Computed values

crystal; symmetry; case; method; remark; result
Al1 Cu2 In1 S4; I-4; In_Cu center, 2c site (0, 0.5, 0.25); r²SCAN with HSE06 band edges; -; "number of unpaired electrons in the +2 charge state 0.00; number of unpaired electrons in the +1 charge state 1; number of unpaired electrons in the 0 charge state 0.00"
Ba5 Sn3 (001); I4/mcm; outermost layer half a layer of Sn, subsurface 2 Ba; DFT-r2SCAN; -; mean in-plane tensile surface stress -0.2 N/m
Cu1 La3 Se7 Sn1; P6_3; N_Se center, 2b position, (x, y, z) = (1/3, 2/3, 0.19), growth chemical potentials giving the defect its lowest E_form; r²SCAN+rVV10 with HSE06 band edges; further charges may be stable; "formation energy E_f of the defect with charge 0 for a Fermi level at the top of the valence band 2.97 eV; formation energy E_f of the defect with charge -1 for a Fermi level at the top of the valence band 3.55 eV"
diamond cubic silicon; -; H_Si center; r²SCAN with HSE06 band edges; -; "no-phonon line energy for electron trapping by the defect in charge state +1 0.75 eV; relaxation energy E_rel (electron capture, initial charge +1) 0.18 eV; mean phonon energy ħω for electron capture at q = +1 54 meV; Huang–Rhys factor (lower bound) for electron capture in the +1 charge state 3.4; classical CC-diagram barrier to nonradiative electron trapping by a defect of charge +1 0.44 eV; luminescence band maximum for radiative capture of an electron by the defect with charge +1 0.57 eV"